Crystal & Symmetry & Case & Method & Remark & Result \\
\hline
ordered GaSb0.5As0.5(010) surface & Pmn21, orthorhombic & - & DFT-r2SCAN & - & surface energy per unit area 0.55 J/m² \\
YCuO3 & Pnma, orthorhombic & - & PBEsol with ACBN0's U's & - & average ACBN0 Hubbard U on the p orbitals of the most electronegative anion 4.7 eV \\
SrBiFeTiO6 & R3 & (11-23) surface & r²SCAN+U & - & surface energy per unit area 1.09 J/m² \\
Ti3InO & Cmcm & - & phonons alone in r²SCAN, at 300 K & - & electronic mean free path ℓ at T = 300 K from r²SCAN, with any spin–orbit coupling correction included 4.4 nm; electron-phonon resistivity ρe-ph at T = 300 K 57.32 uOhm cm \\
Lu5AlTeO12 & C2, monoclinic & - & DFT-HSE06 & - & V/N 12.3 A^3/atom \\
stannous sulfide & P41212, tetragonal & temperature: 600, bands: hse06, doping: 19 & Boltzmann transport with scattering in proportion to the density of states (r²SCAN's bands fitted to HSE06's, with spin-orbit coupling) & - & Seebeck coefficient at 600 K and an electron concentration of 10¹⁹ cm⁻³ (scattering rate proportional to the DOS) -229 μV/K; thermopower at 600 K for 10¹⁹ cm⁻³ hole doping with a scattering rate proportional to the density of states 342 μV/K \\
ScNb4B6P2 & P-6m2, hexagonal & spin-orbit: if heavy & DFT-r2SCAN & - & logarithmic average phonon frequency ω_log in r2SCAN, including any spin-orbit correction 36.6 meV; λ × mean-squared phonon energy from r2SCAN (SOC correction included, if any) 585 meV² \\
BaLaC4 & C2/m, monoclinic & - & DFT-r2SCAN & - & calculated density 4.59 g/cm³; cohesive energy per atom 6.25 eV per atom; density of states at the Fermi level 0.20 per eV per atom \\
KLa2Mn2O7 & I4/mmm, tetragonal & - & DFT-r2SCAN & the magnetic order is undecided & maximum on-site magnetic moment 2.91 Bohr magnetons; magnetic polarization J 0.00 T; absolute DOS spin polarization at EF 0.00 %; energy of the lowest non-ferromagnetic order relative to the ferromagnetic state 0.0 meV per magnetic atom \\
MgSnP2 & P-4m2 & - & r²SCAN+rVV10 & - & computed electronic band gap 1.00 eV \\
Sn16O31 & Fmm2, orthorhombic & - & DFT-r2SCAN & - & formation enthalpy -1.81 eV per atom \\
CaAs2O6 & P-31m, trigonal & temperature: 300 & DFT-r2SCAN & - & maximum directional lattice thermal conductivity at 300 K from the Boltzmann transport equation with r2SCAN 21.77 W m⁻¹ K⁻¹; average LTC at 300 K excluding isotope scattering, from r2SCAN Boltzmann transport calculations 17.27 W m⁻¹ K⁻¹; four-phonon scattering fraction for heat-carrying modes at 300 K from the Boltzmann transport equation with r2SCAN 3.3 %; phonon MFP at 50% of cumulative κL at 300 K from the Boltzmann transport equation with r2SCAN 35.0 nm; lattice thermal conductivity along the a axis at 300 K from the Boltzmann transport equation with r2SCAN 21.77 W m⁻¹ K⁻¹; b-axis lattice thermal conductivity at 300 K from the Boltzmann transport equation with r2SCAN 21.77 W m⁻¹ K⁻¹ \\
NaCa2PbSe3Br(100) surface & Pmmm, orthorhombic & - & DFT-r2SCAN & - & surface energy per unit area 0.40 J/m² \\
Bi2HfO4S & P21/c & - & r²SCAN+rVV10 & - & minimum VB1–VB2 splitting over states near the VBM 0.00 eV; minimum eigenvalue of the hole effective-mass tensor 0.50 m₀; energy separation between the VBM and the opposite-spin valence band edge 0.00 eV; splitting between the top two valence bands at the VBM 0.03 eV \\
VFe2Al3(0001) surface & P-3m1, trigonal & - & DFT-r2SCAN & - & surface energy per unit area 1.73 J/m² \\
RbZnIn2P3 & Ama2, orthorhombic & - & DFT-HSE06 & - & computed minimum direct band gap 1.17 eV \\